First-principles data

Compound	Method	Result
diamond NV⁻ (back-site Si, ¹³C abundance 2%, ²⁹Si abundance 2.5%)	VASP (PBE) and PyCCE	nuclear memory count per defect centre 0.588; free-induction decay time T2* 1.40 µs; transverse relaxation time T2 0.507 ms
NV⁻ in 3C-SiC ([¹³C] = 1.1%, [²⁹Si] = 4.7%)	our DFT code (PBE, 216 sites) and PyCCE	nuclear memory count per defect centre 0.684; free-induction decay time T2* 0.570 µs